- bare TiN(100) slab, reaction Ru(tmm)(CO)3 → Ru(tmm)(CO)2* + CO* (Ru(tmm)(CO)3 = tricarbonyl(trimethylenemethane)ruthenium) at a full inhibitor layer of phenylphosphonic acid (bound by PhPO3H2 → PC6H6O3* + ½ H2; 4.5 per nm²), less one molecule per cell,, in-plane cell area 1.78 nm², pressure of the gas 10 Pa: transition-state theory on r2SCAN+rVV10 (remark: not checked against measurements; a higher saddle may lie on the way; from a constrained structure, not a true saddle; with estimated vibrations) log10(net TOF / s⁻¹) at 150 °C, without competing reactions -27.2, log10(net TOF / s⁻¹) at 250 °C, without competing reactions -22.5, log10(net TOF / s⁻¹) at 350 °C, without competing reactions -19.2
- a-HfO2 slab with 6.7 surface OH per nm², reaction [C6H5N]H* + ZnEt2 → [C6H5N]ZnEt* + C2H6 (ZnEt2 = diethylzinc) at a full inhibitor layer of aniline (bound by aniline + OH* → C6H6N* + H2O; 4.2 per nm²), in-plane cell area 1.19 nm², pressure of the gas 10 Pa: transition-state theory on rev-vdW-DF2//r2SCAN+rVV10 (remark: not checked against measurements; one patch of a glass that a learned potential made; with estimated vibrations) log10(net TOF / s⁻¹) at 150 °C, without competing reactions -16.6, log10(net TOF / s⁻¹) at 250 °C, without competing reactions -13.8, log10(net TOF / s⁻¹) at 350 °C, without competing reactions -11.8